trigonal ReWSe₂Te₂ (space group P3m1, no. 156) / SCAN (remark: doubtful: it includes the strain energy of another functional's geometry) / formation energy: 0.0 eV/atom
orthorhombic Ru₄Nb₂TaTi (space group Amm2, no. 38) / MACE-MPA-0 (machine-learned potential) / formation energy: -0.4 eV/atom
AlNO4 (space group P21) / PBE (remark: doubtful: it includes the strain energy of another functional's geometry) / formation energy: -0.9 eV/atom
Au4Cu5Sn3 (space group P3m1) / PBE / formation energy: 0.1 eV/atom
rhombohedral ordered MgS₀.₆Se₀.₄ (space group R3m, no. 160) / PBEsol / formation energy: -1.3 eV/atom
WAs2 (space group P63/mmc) / MACE-MPA-0 (machine-learned potential) / formation energy: -0.1 eV/atom
tetragonal MnIrSr₄O₈ (space group P4/mmm, no. 123) / PBE+U / formation energy: -2.5 eV/atom
tetragonal LaMg₇ (space group P4/mmm, no. 123) / PBEsol / formation energy: 0.0 eV/atom
trigonal ordered In₀.₅Al₀.₂₅Ga₀.₂₅S₀.₂₅Se₀.₇₅ (space group P3m1, no. 156) / LDA (remark: doubtful: it includes the strain energy of another functional's geometry) / formation energy: -0.6 eV/atom
δ-tungsten mononitride / PBE / formation energy: -0.3 eV/atom; vs experiment: formation enthalpy -24.5 kJ/mol (δ, WC-type, 298 K)
tetragonal In₂AgLiTe₄ (space group I-4, no. 82) / PBEsol / formation energy: -0.4 eV/atom
rhombohedral ordered InAl₀.₇₅Ga₀.₂₅O₃ (space group R3, no. 146) / SevenNet-l3i5 (machine-learned potential) / formation energy: -2.1 eV/atom